Simulation summary

MACE-MPA-0 (machine-learned potential) run on Sr₄Zn [Pm3̄m], neutral Zn vacancy (VZn), 35-atom cell, Sr-rich finished: formation energy = 0.04 eV
HSE06 run on HfFeP [Pnma], C on the P site (CP), 1 in 8 finished: density of states within about 0.4 eV of the Fermi energy = 0.377 states/eV per atom
PBEsol+DMFT run on CuO [P4₂/mmc], Ge on the O site (GeO), 25% Ge finished: largest long-lived d-shell local moment in the paramagnetic state = 0.000 μ_B, largest instantaneous d-shell moment m_inst = 0.392 μ_B
PBEsol run on NbVB [I4/mmm] finished: density of states within about 0.2 eV of the Fermi energy = 0.461 states/eV per atom